First-principles data

CdInPS (R3m) / DFT-r2SCAN / atomic volume: 26 A^3/atom
As2 Bi2 Cs5 In2 Rb1(112̄) surface (C2/m) / r2SCAN+rVV10 (remark: perhaps lowered by a distortion) / surface energy per unit area: 0.2 J/m^2
LuScH2O2 (P-4m2), temperature: 300, grain: 20, mass of: Sc, mass: 175.0 / Boltzmann equation in r2SCAN, with Sc's mass set to 175 / relative coherence contribution to the lattice thermal conductivity at 300 K (BTE, r2SCAN, one element's mass changed): 1.00 % / relative weight of four-phonon processes in the scattering of heat-conducting phonons at 300 K after changing the mass of one atomic species (r2SCAN Boltzmann transport): 7.0 % / phonon MFP at 50% κ_L accumulation at 300 K from the r2SCAN BTE with the atomic mass of one element modified: 45.7 nm / a-axis lattice thermal conductivity κ_lat at 300 K with mass substitution on one element (r2SCAN, phonon BTE): 14.08 W/(m·K) / κ_L along b at 300 K (r2SCAN, phonon BTE, modified mass for one element): 14.08 W/(m·K) / κ_L along c at 300 K (r2SCAN BTE, mass of one atomic species changed): 12.22 W/(m·K)
Mg1 Pd1 Sn1 (F4̄3m) / DFT-r2SCAN / minimum principal-axis plasma energy ħω_p,min: 7.58 eV / principal plasma energy ratio ħω_p,mid/ħω_p,max: 1 / flat-surface solar absorptance: 20 % / T_vis (daylight, 10 nm thick film): 68 % / −ε_1/ε_2 at 633 nm: 4.43 / reflectance at 633 nm: 89 %
Ge1 Pb2 S4 (P2₁) / an optimally tuned hybrid (PBE-based) / tuned fraction of short-range exact exchange: 25.9 % / spread of the WF selected for tuning: 3.05 Å²
Hf4Ti2RhIr5Bi2Sb4 (P-4m2) / DFT-r2SCAN / theoretical band gap: 1.2 eV
vanadium pentoxide (V₂O₅) (Pnma) / r2SCAN+rVV10 / maximum directional lattice thermal conductivity at 300 K from the Boltzmann transport equation with r2SCAN: 7.43 W/(m·K)
kesterite Ag₂ZnGeS₄ (I4̄) / derived from AMSET without the carriers' screening of phonons (r2SCAN's bands fitted to HSE06's, with spin-orbit coupling), and from the phonons' Boltzmann equation (r2SCAN) / peak n-type ZT at 600 K with the lattice thermal conductivity scaled from 300 K: 0.54
O4 Pb1 Sr3(210) surface (Pm3̄m) / DFT-r2SCAN / surface energy per unit area: 0.8 J/m^2
ScGaO3 (P63cm) / DFT-r2SCAN / lattice thermal conductivity along the a axis at 300 K from the Boltzmann transport equation with r2SCAN: 12.85 W/(m·K) / r2SCAN lattice thermal conductivity κ_L in the b direction at 300 K from the phonon Boltzmann equation: 12.85 W/(m·K) / κ_ph ∥ c (300 K, BTE, r2SCAN): 13.40 W/(m·K) / phonon MFP at 50% of cumulative κ_L at 300 K from the Boltzmann transport equation with r2SCAN: 58.4 nm / direction-averaged phonon thermal conductivity of the isotopically pure crystal at 300 K from the Boltzmann transport equation with r2SCAN: 13.28 W/(m·K) / fractional four-phonon contribution to the inverse lifetime of heat-carrying phonons at 300 K from Boltzmann transport theory at the r2SCAN level: 3.0 %
Al1 B2 Ga1 O6 (P2/c) / DFT-r2SCAN / atomic volume: 9 A^3/atom
B1 Be1 Hf1 (P6̄m2) / G0W0@r2SCAN / inelastic lifetime τ of 2 eV electrons in the G0W0 approximation: 8.9 fs / G0W0 electron inelastic scattering length at 2 eV: 6.0 nm / G0W0 electron inelastic scattering length at 5 eV: 2.4 nm / hot-hole lifetime at 2 eV (G0W0): 3.9 fs / hole λ_inel (2 eV, G₀W₀): 2.1 nm
Cs1 Cu1 O1 (I4/mmm), temperature: 300 / Boltzmann equation in PET-MAD, on a structure that the potential relaxed and DFT didn't / average κ_L at 300 K (MLIP, BTE): 1.26 W/(m·K) / lattice thermal conductivity (LTC) along the highest-LTC direction, MLFF-based BTE, 300 K: 1.45 W/(m·K) / lowest directional lattice thermal conductivity at 300 K from the Boltzmann transport equation with a machine-learning interatomic potential: 1.17 W/(m·K) / κ_L anisotropy (max/min) at 300 K from the phonon BTE with an ML potential: 1.23 / average isotopically pure lattice thermal conductivity at 300 K (BTE, machine-learning potential): 1.26 W/(m·K) / mean ratio of phonon linewidth to phonon frequency at 300 K from the Boltzmann equation with MLIP force constants: 4.10 %
Bi1 O4 Sc1 (P2/c) / DD-r2SCANH with spin-orbit coupling / smallest vertical gap relative to the band gap E_g, both from DD-r2SCANH: 0.03 eV
Au3 Nb1 Te4 (Fmm2) / Boltzmann equation in r2SCAN+rVV10 / relative coherence contribution to the lattice thermal conductivity at 300 K (BTE, r2SCAN): 9.12 % / κ_ph anisotropy ratio (max/min, 300 K, r2SCAN-BTE): 2.06 / lattice thermal conductivity along the least conductive direction at 300 K (BTE, r2SCAN): 0.36 W/(m·K) / r2SCAN Boltzmann-equation mean phonon linewidth relative to frequency at 300 K: 4.92 % / κ_l,avg (300 K, phonon BTE, r2SCAN): 0.59 W/(m·K)
LaRh2PtB2 (Cmmm) / DFT-r2SCAN / net magnetic moment μ: 0.0 μB per atom